Calculated properties

r²SCAN-D4//ωB97X-D3(BJ) gives the gas-phase reaction Al(CH3CH(CH3)O)(CH3)2 + SiCl(OSiH3)3 → Al(CH3)2Cl + Si(OSiH3)3(OCH(CH3)2) (second reactant: a molecular model of a chloride; surface modeled: silica) (remark: not checked against measurements) a ΔH‡(298 K) relative to separated reactants on the singlet surface of -31.2 kJ mol⁻¹.

r²SCAN predicts that an O atom (bonded to 2 In and 1 Zn; 3.91 Å from the defect) at interstitial H (charge -1; as H on metal; nearest metals Zn at 1.7 Å, In at 2.0 Å, Ga at 2.9 Å, Zn at 2.9 Å and Zn at 3.2 Å) in non-crystalline In–Ga–Zn oxide with [In]:[Ga]:[Zn] = 3:1:2 (remark: such values missed their lab check; a learned potential made the glass; usually not the lowest form at this charge) has a ¹⁷O NMR quadrupolar coupling parameter C_Q of -3.35 MHz and a quadrupole asymmetry parameter η of 0.82.

r²SCAN-D4//ωB97X-D3(BJ) gives the gas-phase dissociative electron attachment e⁻ + PI2 → PI⁻ + I (remark: not checked against measurements) an E_th (thermochemical, 0 K) of 0.73 eV.

optB88-vdW//rev-vdW-DF2 predicts that cyclic C(CHCH2)CHCHCHCH adsorbed on the Co(0001) surface (remark: the same calculation in rev-vdW-DF2 missed its lab check) has a formation energy relative to CH4(g) and H2(g) of 6.03 eV.

PBEsol on rescaled r²SCAN geometries gives a freestanding 1.82-nm-thick (110)-oriented thin film of NiAl [Pm-3m, cubic] (9 atomic layers, with 8.6 N atoms/nm² adsorbed in an ordered layer on the top face) (remark: not checked against measurements) a nitrogen adsorption energy ΔE_ads per adatom (referenced to ½ N2, negative if favorable, without zero-point correction) of 0.34 eV.

r²SCAN+rVV10 gives pseudomorphic Au on bare TiN(111), ending in Ti (3 monolayers) (remark: the slab's magnetism may be an artefact) an electron work function of 5.17 eV, a closest film–substrate contact to Ti, first film layer of 2.76 Å, a Bader charge per atom in the first layer of -0.58 e, an unsigned Hirshfeld spin moment per atom in the outermost layer of 0.00 Bohr magnetons and a top-layer d-band center, ε_d − E_F of -3.50 eV.

HSE predicts that a Fe interstitial in wurtzite AlN (remark: a lower state may be missing; this method missed its lab check on levels) has a photoluminescence linewidth at 300 K for recombination of a valence-band hole with the defect in charge state 0 of 0.64 eV.

ωB97M-V/C-PCM//B3LYP-D4 predicts that the aqueous-phase reaction HF + Si(CH3)3(NHSi(OH)3) → Si(CH3)3(NH2) + SiF(OH)3 (undissociated molecules at 1 mol/L in pure water, no explicit solvent) (remark: checked against only a few measurements) has a ΔG_rxn at 25 °C of -73.1 kJ mol⁻¹.

r²SCAN+rVV10 on rev-vdW-DF2 geometries gives an ordered monolayer of the thiol C11H24S (R-SH → RS* + H*, R = undecyl, H* on a surface anion) on clean (111) facet of Cu2O (4.84 molecules per nm², 3 per cell) (remark: not checked against measurements; a non-stoichiometric surface may be more stable; the molecules pull a cation off the surface, and may etch it) a per-molecule reaction energy ΔE_r (from the uncoated surface and gaseous reactant, ΔE_r < 0 favorable) of -2.66 eV.

transition-state theory on optB88-vdW//r²SCAN+rVV10 predicts that MoO2Br2 adsorbed on clean TiSi2(001) with the C54 structure (1.57 nm² cell, gas at 10 Pa) (remark: not checked against measurements; includes a rearrangement of the surface; the slab has a lower form) has a log₁₀ of the equilibrium fractional surface coverage of the undissociated molecule at 250 °C, reactions excluded of 0.0.

r²SCAN predicts that a Pd interstitial in β-Ga2O3 [C2/m, monoclinic] has a Pd–O nearest-neighbour bond length for charge +4 of 1.96 Å, a Pd–O nearest-neighbour bond length for charge +2 of 1.95 Å, a Pd–O nearest-neighbour bond length for charge +1 of 1.97 Å and a Pd–O nearest-neighbour bond length for charge 0 of 1.99 Å.

HSE predicts that interstitial O in m-ZrO2 (charge -1, spin 1/2, about C1 symmetry, nucleus: Zr with 8 O at 2.08 to 2.33 Å, 2.11 Å from the atom with the most spin) (remark: this charge is never the stable one) has a quadrupole interaction constant eQV_zz/h for zirconium-91 of 25.2 MHz, a η of 0.23, a ∫(ρ↑ − ρ↓) dV over the atom's Voronoi cell of -0.018 electrons, a s-orbital spin population in the atom's PAW sphere of -0.004 electrons, a spin-up minus spin-down p occupation in the atom's PAW sphere of -0.001 electrons and an atomic d spin population ρ_d (PAW sphere) of -0.014 electrons.

ωB97M-V//ωB97X-D3(BJ) predicts that gaseous Mo(PF3)3⁺ (cation of: tris(trifluorophosphine)molybdenum) has a spin degeneracy of the electronic ground state of 2.

r²SCAN + Landauer transport predicts that RuAl (CsCl structure) Σ3 (111)[1-10] STGB containing Cl substituted for Al (1.62 solute atoms per nm²) (remark: this method missed its lab check on pure metals' clean boundaries; may not be converged) has an increase in resistance-area product over the clean boundary of 0.040 fΩ m², an ASR (area-specific resistance) of 1.55 fΩ m², an average electron reflection coefficient of 68.2 % and a Landauer conductance per unit cross-sectional area of 0.4413 ×10¹⁵ S/m².

rev-vdW-DF2 predicts that a single Cu-for-Co substitution in the surface plane of CoSi2(110) with mixed Co/Si termination has a z(Cu) − z(top atoms of clean surface) of 0.20 Å, a shift of Cu from its lattice site of 0.20 Å, a nearest Cu–Si separation of 2.45 Å, a Cu Bader charge of -0.32 e and a maximum host-atom displacement of 0.17 Å.

CCSD(T)//ωB97X-D3(BJ) predicts that the gas-phase dissociative electron attachment e⁻ + InH2(SiMe3) → InH(SiMe3)⁻ + H (remark: not checked against measurements) has an E_th (thermochemical, 0 K) of 1.48 eV.